First-principles data

* MoP3O9 (space group Cc): HSE06 calculated direct band gap 4.13 eV